Pd₂Si (dipalladium silicide) (P6̄2m, #189), Bi diffusing by the vacancy mechanism, on Pd's site, paired with a vacancy of Pd by r²SCAN => Bader charge of Bi in the lowest-energy configuration 0.49 e, μ(Bi) in the lowest-energy state 0 μB, relaxation volume Ω_rel of the lowest-energy state 13.4 Å3, d_min(Bi-Pd) in the lowest-energy configuration 2.70 angstrom, d_min(Bi-Si) in the lowest-energy configuration 2.94 angstrom